DFT results

[PBEsol] orthorhombic Cd2ZnS2Se (Imm2): lattice parameter along the a axis = 4.069 Å, cell parameter along the b axis = 12.16 Å, lattice constant c = 5.795 Å, calculated density = 5.019 g cm⁻³, ⟨dNN⟩ = 2.410 Å, minimum nearest-neighbour distance = 2.319 Å